DFT results

Task: estimate the LDA result for tetragonal MgPPt5 in No. 123.
Answer: near-Fermi-level density of states (DOS, window half-width ≈ 0.2 eV) 0.410 states/eV per atom